DFT results

PdNiAu6 (I4/mmm) by DFT-PBEsol => electronic DOS in a window of about ±0.2 eV centered on the Fermi energy 0.498 states/eV per atom
FeIr4In3 (P4/mmm), +1.2% biaxial strain in the (001) plane by MACE-MPA-0 (machine-learned potential) => volume per atom 16.4 Å³ per atom
MgCdZnSe3 (P63mc), at 6 GPa by DFT (r2SCAN) => volume per atom 23.7 Å³ per atom
Tl2ZnF4 (I4/mmm), +2% biaxial strain in the (001) plane, other dimensions held by HSE06+BSE => binding energy of the lowest zero-momentum exciton 0.678 eV, strong-absorption onset (α = 10 μm⁻¹) 4.381 eV, reflectivity R(λ = 589 nm) 11.29 %, index of refraction at 589 nm 2.012